Computed values

Calculations on ordered In0.75Al0.25N (space group Pmn2_1) with r2SCAN yield an ε∞ (r2SCAN) of 6.52.

Calculations on SrSi2O5 (space group Cmce) with r2SCAN yield an ε∞ (r2SCAN) of 3.19.

Calculations on chalcopyrite lithium indium telluride (space group I-42d) with r2SCAN yield an ε∞ (r2SCAN) of 6.43.

Calculations on YAgTe2 (space group P-421m) with r2SCAN yield an ε∞ (r2SCAN) of 9.56.

Calculations on YSbSe3 (space group P2_1/m) with r2SCAN yield an ε∞ (r2SCAN) of 8.55.

Calculations on tetragonal thallium monoselenide with r2SCAN yield an ε∞ (r2SCAN) of 10.72. Experiment gives it an electronic permittivity of 12.

Calculations on perovskite cadmium hafnate with r2SCAN yield an ε∞ (r2SCAN) of 4.70.

With r2SCAN, we obtain for palmierite-type Ba3Nb2O8 (space group R-3m) an ε∞ (r2SCAN) of 3.56.

With r2SCAN, we obtain for CdGa4Sb4Se (space group R3m) an ε∞ (r2SCAN) of 12.62.

Calculations on Ba3TiO5 (space group I4/mcm) with r2SCAN yield an ε∞ (r2SCAN) of 3.90.

Calculations on chalcopyrite CuGaTe2 (space group I-42d) with r2SCAN yield an ε∞ (r2SCAN) of 11.52. Experimentally, CuGaTe2 (I-42d) has an electronic permittivity of 8 (chalcopyrite, from refractive index squared).

With r2SCAN, we obtain for Nb2SbS10 (space group P2_12_12) an ε∞ (r2SCAN) of 5.35.

With r2SCAN, we obtain for HfSi2O6 (space group C2/c) an ε∞ (r2SCAN) of 2.93.

With r2SCAN, we obtain for zincblende aluminum antimonide an ε∞ (r2SCAN) of 10.21. In the lab, it shows an electronic permittivity of 10.24 (zincblende, from refractive index).

With r2SCAN, we obtain for CaTa4O11 (space group P6322) an ε∞ (r2SCAN) of 4.74.

Calculations on ordered Mg0.2Zn0.8Te (space group P3m1) with r2SCAN yield an ε∞ (r2SCAN) of 7.08.